Computed values

* monoclinic HgZn3Se4 (Cm, #8): DFT (PBEsol) average Se-site bond length (4 nearest neighbors) 2.497 angstrom
* Cd3HgZn2Se6 (Cm): r2SCAN meta-GGA average Se-site bond length (4 nearest neighbors) 2.597 angstrom
* monoclinic MgCdZn2Se4 (Pm, #6): DFT (PBEsol) average Se-site bond length (4 nearest neighbors) 2.526 angstrom
* monoclinic Hf2Zr3Se10 (C2/m, #12): DFT (PBE) average Se-site bond length (4 nearest neighbors) 2.862 angstrom
* Sn3GeSe4 (Cm): rev-vdW-DF2 average Se-site bond length (4 nearest neighbors) 2.879 angstrom
* monoclinic sodium biselenate (NaHSeO4) (P2_1/c, #14): r2SCAN meta-GGA average Se-site bond length (4 nearest neighbors) 1.663 angstrom
* monoclinic HfZr3Se8 (C2/m, #12): DFT (PBEsol) average Se-site bond length (4 nearest neighbors) 2.827 angstrom
* Mg3Zn5Se8 (Pm): r2SCAN meta-GGA average Se-site bond length (4 nearest neighbors) 2.500 angstrom
* hexagonal calcium selenate (CaSeO4) (P6_222, #180): DFT (PBEsol) (remark: doubtful) average Se-site bond length (4 nearest neighbors) 1.650 angstrom